Within GGA-PBE, orthorhombic NbAsO5 (niobium oxide arsenate) (Pnma, #62) is found to have an E_f of -1.95 eV/atom.
Within GGA-PBEsol, hexagonal Zr3O (P6_322, #182) is found to have an E_f of -1.48 eV/atom.
Sb2POCl (P4/nmm) was studied in GGA-PBEsol, where its E_f equals -0.63 eV/atom.
cubic W3Au5 (Im-3m, #229) was studied in DFT-LDA, where its E_f equals 0.69 eV/atom.
rhombohedral NaMoO2 (R-3m, #166) was studied in GGA-PBEsol, where its E_f equals -1.76 eV/atom.
Within r²SCAN, trigonal V2NbC3 (P-3m1, #164) is found to have an E_f of -0.58 eV/atom.
orthorhombic CoPdGe2 (Pmn2_1, #31) was studied in revPBE (remark: doubtful: it includes the strain energy of another functional's geometry), where its E_f equals -0.24 eV/atom.
Within DFT-LDA, monoclinic ordered BaI1.25Cl0.75 (Pm, #6) is found to have an E_f of -2.43 eV/atom.
Within PET-OMAD-S+D3(BJ) (machine-learned potential), monoclinic ordered BiSbS1.5Te1.5 (Cm, #8) is found to have an E_f of -0.28 eV/atom.
tetragonal CsAuI2Cl (I4/mmm, #139) was studied in GGA-PBEsol, where its E_f equals -0.97 eV/atom.
Within r²SCAN, zinc-blende cadmium selenide is found to have an E_f of -0.75 eV/atom. As measured, CdSe (α, P63mc) has a formation enthalpy of -143.1 kJ/mol (298 K).
tetragonal RuPd2NiGe2 (P-4m2, #115) was studied in GGA-PBE, where its E_f equals -0.30 eV/atom.
Within PET-OMat-S (machine-learned potential), monoclinic ordered Mg0.5Cd0.5Te0.25Se0.75 (C2, #5) is found to have an E_f of -0.86 eV/atom.
monoclinic BaPb3S4O12 (Pm, #6) was studied in GGA-PBEsol, where its E_f equals -1.59 eV/atom.
Within PET-MAD-S 1.6 (machine-learned potential), NbWSeS3 (Cm) (remark: doubtful: it includes the strain energy of another functional's geometry) is found to have an E_f of -1.01 eV/atom.
Within MACE-MPA-0 (machine-learned potential), orthorhombic ordered Mg0.5Hg0.25Zn0.25O (Amm2, #38) is found to have an E_f of -1.81 eV/atom.